MVS run on GeIrV6 [Pm-3, cubic], neutral vanadium on the Ge site, periodic cell with 32 atoms finished: density of states within about 0.4 eV of the Fermi level = 0.890 states/eV per atom
rSCAN run on BaIr4Si4 [I4/m, tetragonal] finished: density of states within about 0.4 eV of the Fermi level = 0.258 states/eV per atom
DFT (PBEsol) run on Y2SbTe [P4/mmm], Ge substituting for Sb, 1 in 8 finished: density of states within about 0.4 eV of the Fermi level = 0.340 states/eV per atom
r²SCAN+rVV10 run on Ga2La2Ni3 [P2_1/m, monoclinic], neutral Ni on the Ga site (Ni_Ga), periodic cell with 28 atoms finished: density of states within about 0.4 eV of the Fermi level = 0.662 states/eV per atom
HISS run on Al3CoRhRu [P3m1, trigonal], Cd dopant on an Al site (Cd_Al) (next to 6 Al, 3 Co, 2 Rh and 3 Ru), sublattice concentration 1/18 finished: density of states within about 0.4 eV of the Fermi level = 0.181 states/eV per atom
SCAN+rVV10 run on Cu3Zn [I4/mmm] finished: density of states within about 0.4 eV of the Fermi level = 0.267 states/eV per atom
HSE12s run on Au2NiZn [P4/mmm, tetragonal], neutral Au vacancy (V_Au), periodic cell with 32 atoms finished: density of states within about 0.4 eV of the Fermi level = 0.261 states/eV per atom
r2SCAN meta-GGA run on Ga2Ir4MgSc [P4/mmm, tetragonal] finished: density of states within about 0.4 eV of the Fermi level = 0.194 states/eV per atom